DFT results

Formula & System & Theory & Remark & Result \\
\hline
polar Pca2₁ phase of HfO$_2$ with 12.5 cat.% Y and 12.5 cat.% Nb & fully relaxed, one Hf$_{24}$Y$_4$Nb$_4$O$_{64}$ special quasirandom structure (SQS), single-domain, x_1 along the long axis and x_3 along P, with P referenced to fluorite & DFT (r2SCAN) & not checked against measurements & e33 piezoelectric coefficient -1.58 C/m2; e31 piezoelectric coefficient -2.49 C/m2; e32 piezoelectric coefficient -1.79 C/m2; e15 piezoelectric coefficient -0.40 C/m2; e24 piezoelectric coefficient 0.75 C/m2 \\
wurtzite GaN with Mg on 16.7% of the cation sites and Nb on 8.33% of the cation sites & stress-free, one quasi-random Ga36Mg8Nb4N48 cell, single domain & r2SCAN+rVV10 & not checked against measurements & e33 piezoelectric coefficient 1.08 C/m2; e31 piezoelectric coefficient -0.40 C/m2; e15 piezoelectric coefficient -0.27 C/m2; e$_{31}$,f -0.76 C/m2 \\
Pca2_1 ZrO$_2$:Sn with 3.12% Sn on the cation sublattice and 1.56% uncompensated O vacancies on the O sublattice & fully relaxed, one Zr$_{31}$SnO$_{63}$ special quasirandom structure (SQS), single-domain, x_1 along the long axis and x_3 along P, with P referenced to fluorite & DFT (r2SCAN) & not checked against measurements & e33 piezoelectric coefficient -1.29 C/m2; e31 piezoelectric coefficient -1.96 C/m2; e32 piezoelectric coefficient -1.99 C/m2; e15 piezoelectric coefficient -0.34 C/m2; e24 piezoelectric coefficient 0.73 C/m2 \\
Hf$_{0.5}$Zr$_{0.5}$O$_2$, polar orthorhombic phase (Pca21) & (011) film with ε$_{xx}$ = ε$_{yy}$ = +1% in the film plane, one quasirandom Hf$_{16}$Zr$_{16}$O$_{64}$ supercell, monodomain, index 1 for the long axis, index 3 for the polarization direction relative to fluorite & r2SCAN+rVV10 & not checked against measurements & e33 piezoelectric coefficient -1.58 C/m2; e31 piezoelectric coefficient -2.11 C/m2; e32 piezoelectric coefficient -1.82 C/m2; e15 piezoelectric coefficient -0.37 C/m2; e24 piezoelectric coefficient 0.64 C/m2 \\